Compound  System  Method  Remark  Result
InGaZnO4 in a low-density amorphous state at 4.75 g/cm³  O atom (bonded to 1 In and 2 Zn at 1.83 to 2.03 Å), non-defective cell, melt-quench realization 2  LAK on r²SCAN geometries  such values missed their lab check; a learned potential made the glass  quadrupole coupling C_Q of ¹⁷O 4.85 MHz
amorphous In-Ga-Zn oxide (In:Ga:Zn = 1:1:4)  O atom (bonded to 2 Ga and 2 Zn at 1.84 to 2.24 Å), defect-free, quenched sample 1  r²SCAN with semicore states  such values missed their lab check; a learned potential made the glass  quadrupole coupling C_Q of ¹⁷O 3.56 MHz
amorphous multicomponent oxide with In, Ga and Zn cations in a mole ratio of 2:2:1  O atom (bonded to 1 In and 2 Ga; 3.86 Å from the defect) at interstitial H (charge -1; as H on metal; nearest metals In at 1.7 Å, Ga at 2.5 Å, Ga at 2.6 Å, Zn at 3.2 Å and Ga at 3.3 Å)  DFT-r2SCAN  such values missed their lab check; a learned potential made the glass; usually not the lowest form at this charge; includes a lasting rearrangement of the glass  quadrupole coupling C_Q of ¹⁷O 4.67 MHz; field-gradient asymmetry η 0.40
amorphous multicomponent oxide with In, Ga and Zn cations in a mole ratio of 3:1:1  O atom (bonded to 1 Ga and 2 Zn; 3.68 Å from the defect) at interstitial H (charge -1; as H on metal; nearest metals Ga at 1.7 Å, In at 1.8 Å, Zn at 2.7 Å, In at 3.2 Å and In at 3.3 Å)  HSE06 on r²SCAN geometries  such values missed their lab check; a learned potential made the glass; usually not the lowest form at this charge; the sign means little, as η is near 1  quadrupole coupling C_Q of ¹⁷O 4.97 MHz